According to r2SCAN+rVV10, ordered In0.5Al0.5As (Pmc21, no. 26) has a ΔH_f of -0.47 eV/atom.
At the GGA-PBE level, Cs3CrO4F (I4/mcm, no. 140) shows a ΔH_f of -2.18 eV/atom.
According to r2SCAN+rVV10, Li2SnO3 (lithium stannate) (C2/m, no. 12) has a ΔH_f of -2.11 eV/atom.
According to r²SCAN, CaNb2N2 (R-3m) has a ΔH_f of -1.13 eV/atom.
At the r²SCAN level, francium tin sulfide (Fr4Sn2S5) (Cmc21, no. 36) shows a ΔH_f of -1.06 eV/atom.
According to GGA-PBEsol, strontium praseodymium iridium phosphide (SrPr3IrP3) (R-3m, no. 166) has a ΔH_f of -1.17 eV/atom.
According to r²SCAN, BaTa2Se4 (Cmm2) has a ΔH_f of -1.30 eV/atom.
According to GGA-PBE, cesium mercury selenide (Cs2HgSe2) (Pbam, no. 55) has a ΔH_f of -0.90 eV/atom.